Calculated properties

## cubic GaAs, Ga-Ga pair (Ga_As–Ga_As), charge 0, spin 1, about Cs symmetry, nucleus: As with 4 Ga at 2.45 to 2.48 Å, 3.92 Å from the atom with the most spin, mean of 2 alike
PBEsol on HSE06 geometries results
remark: the ground state is unsure; not a gapped ground state in this method; the isotropic part lacks core polarization; in a test radical the isotropic part was over 25% off the all-electron value
isotropic part of the ⁷⁵As hyperfine interaction: 16.3 MHz
⁷⁵As dipolar hyperfine coupling A_dip (A∥ = A_iso + 2A_dip): 6.58 MHz